1. Mn2FeGa, (110) film, about 8 Å thick: r2SCAN total magnetic moment per atom 2.17 Bohr magnetons per atom
2. Cd2MgS3, (10-10) slab, around 10 Å thick, {211} surface in the parent cubic setting, substitutional Mn on the outermost Cd sites: r2SCAN total magnetic moment per atom 0.56 Bohr magnetons per atom
3. CeNaSe2 (R-3m): PBEsol total magnetic moment per atom 0.25 Bohr magnetons per atom
4. (0001) Co2NbNi surface (R-3m), 12.3 Å thick film: r2SCAN total magnetic moment per atom 0.29 Bohr magnetons per atom
5. (100) Co3Mn4Rh surface (I4/mmm), 6.1 Å thick film: PBEsol total magnetic moment per atom 1.97 Bohr magnetons per atom
6. (10-10) O6Ti2W surface (P-31m), 12.9 Å thick film: r2SCAN total magnetic moment per atom 0.22 Bohr magnetons per atom
7. FeIr3Ru (C2/m): LDA total magnetic moment per atom 0.40 Bohr magnetons per atom
8. (001) MnNi2 surface (I4_1/amd), 10.8 Å thick film: HSE06 total magnetic moment per atom 1.81 Bohr magnetons per atom
9. Ir2Co3Rh (Pmm2): PBEsol (remark: doubtful) total magnetic moment per atom 0.74 Bohr magnetons per atom
10. VCo3 (R-3m), (0001) surface, 13.9 Å film: PBEsol (remark: doubtful) total magnetic moment per atom 0.31 Bohr magnetons per atom
11. (100) CoFeNiPt surface (I-4m2), 7.3 Å thick film: PBEsol total magnetic moment per atom 1.45 Bohr magnetons per atom
12. CuMnZn3Zr (R3m): r2SCAN total magnetic moment per atom 0.34 Bohr magnetons per atom
13. Co2Ni7 (P-31m), (11-20) surface, 4.2 Å film: HSE06 (remark: doubtful: the run may have ended in a false, metastable or unconverged electronic or spin state) total magnetic moment per atom 1.12 Bohr magnetons per atom
14. FeZn2 (Cmcm), (001) surface, 10.5 Å film: WC total magnetic moment per atom 0.78 Bohr magnetons per atom
15. Bi4UY3 (Pm-3m): r2SCAN total magnetic moment per atom 0.36 Bohr magnetons per atom
16. CoSb2Sm (P4/nmm): HSE12s total magnetic moment per atom 1.97 Bohr magnetons per atom